DFT results

Cs3SO4F (No. 215) by CAM-B3LYP → calculated largest spacing between adjacent energy levels near the Fermi level 9.258 eV, calculated E_LUMO − E_HOMO 9.258 eV
CuFeCoSnGe (No. 51) by DFT-PBEsol → magnetic moment per atom 0.25 μB per atom